Computed values

Task: estimate the DFT (r2SCAN) result for Cr2VSi (P4_2/mmc).
Answer: colour CIELAB (L*) 83, colour CIELAB (a*) 1, colour CIELAB (b*) 0.00 and colour CIELAB (C*) 1

Q: What does DFT (r2SCAN) give for HfTiSn (P63/mmc)?
A: The colour CIELAB (L*) is 75, the colour CIELAB (a*) is -1, the colour CIELAB (b*) is -1 and the colour CIELAB (C*) is 2.